DFT results

CaBaP4O12 in No. 14, 300 K by r²SCAN => median speed of heat-carrying phonons along the lowest-κ direction 1.3 km/s, median relaxation time τ of the heat carriers in the most thermally resistive direction 4.7 ps